Computed values

According to r²SCAN, the (011̄2) facet of strontium hafnium sulfide (SrHfS₃) in R3̄, rhombohedral has an ionisation energy of 5.59 eV.
According to r2SCAN+rVV10, lithium cadmium gallium arsenide (LiCdGa₃As₄) in P4̄3m, cubic has a V/N of 22.0 A^3/atom.
At the r²SCAN level, Y2NF3 in P-4m2 shows a calculated density of 5.03 g/cm3, a formation energy with respect to competing phases of 105 meV atom⁻¹ and a cohesive energy Ec of 6.15 eV/atom.
At the r²SCAN level, Ba₄BiO₁₂SbZr₂ in R3, rhombohedral shows a V/N of 15.3 A^3/atom.
According to r²SCAN, W2IrB2 in Immm has a ΔHf of -0.32 eV/atom.
According to Boltzmann equation in r2SCAN+U, B₂NiO₆Zr in R3̄, rhombohedral (temperature: 300) has a mean relative phonon linewidth at 300 K (BTE, r2SCAN+U) of 1.34 % and a wave-like tunneling fraction of the lattice thermal conductivity at 300 K from the Boltzmann transport equation with r2SCAN+U of 3.13 %.
At the r2SCAN with independent particles and HSE06's gap, at 589 nm level, Pb2ScNbO6 in R3 shows a birefringence Δn at 589 nm for a photon energy below the direct gap of 0.047 and a refractive index at 589 nm (for photon energies below the direct gap) of 2.46.
According to r2SCAN+U, GeNiO₃ (010) in C2/c, monoclinic has a surface energy σ of 1.07 J/m^2.